| Formula | Symmetry | Case | Method | Electron affinity at the semilocal level [eV] | Semilocal IP [eV] |
|---|---|---|---|---|---|
| Ca2Pt3O8 | R-3m | (0001) surface | r²SCAN+rVV10 | 1.68 | 3.10 |